compound, system, theory, remark, result
α-cristobalite SiO2(101) with 4.9 single silanols per nm², "O atom (in C5H5O3Ru; bonded to O and C; one of 2 alike) of the adsorbed product of the step O-Ru(C5H5)* + O3 → O-Ru(C5H5O3)* (earlier: RuCp2 binds at O-H and loses Cp as CpH), coverage 0.61 per nm²", PBEsol ΔSCF on r2SCAN+rVV10 geometries, "its lab check passed, but had no case like this; the product may have lower forms", "E_B(O 1s) (adsorbate-free surface E_vac = 0, calibrated to one experimental line) 539.12 eV; ΔE_B(O 1s) relative to the substrate line 1.18 eV"
bare (001) surface of monoclinic HfO₂, "surface O atom (bonded to 2 Hf, and to O of the adsorbate; 0.3 Å below the adsorbate-free surface's top heavy atom) beside adsorbed atomic O, adsorption density 0.95 nm⁻²", r2SCAN ΔSCF on r2SCAN+rVV10 geometries, "its lab check passed, but had no case like this; the surface is metastable, as it has a lower form; less sure, as electrons probably drifted into a level that the hole pulls down", "E_B(O 1s) (adsorbate-free surface E_vac = 0, calibrated to one experimental line) 537.84 eV; ΔE_B(O 1s) relative to the substrate line 1.79 eV; relaxation contribution to the O 1s chemical shift with respect to the substrate peak 0.26 eV"